Computed values

- the aqueous cleavage of the Si-N bond of SiF3-NHSiH3 (a cluster model of silicon nitride) by OH⁻, 1 further explicit water, etchant at 1 mol/L, associative path: r2SCAN-D4/SMD//B3LYP-D4 (remark: this method missed its lab check; with so few waters the separated reactants lie too high, so the etchant seems too reactive) ΔGRC relative to isolated reactants (T = 25 °C) -29.0 kJ mol⁻¹, Gibbs free energy of the first transition state (Si-O bond formation and 2 H transfers) relative to the separated reactants at 25 °C 9.5 kJ mol⁻¹, ΔGIM relative to the sum of the isolated reactants (adduct intermediate, T = 25 °C) -103.2 kJ mol⁻¹, ΔG_TS2 (Si-N breaking + 2 H transfers, T = 25 °C, relative to the free reactants) -43.6 kJ mol⁻¹, Gibbs free energy change from the separated reactants to the product complex at 25 °C -121.4 kJ mol⁻¹